DFT results

| Crystal | System | Theory | Remark | Segregation energy from the film's middle (negative if favorable) [eV per Dy] |
|---|---|---|---|---|
| free-standing TiO2 in the rutile structure (P42/mnm, (110) slab, thickness = 6 cation layers) | 2×1 cell, bare, doped with 2 Dy for Ti and 1 O vacancy per 38 Å² cell, dopants in the second cation layer | r²SCAN+rVV10 | this method missed its lab check | -0.233 |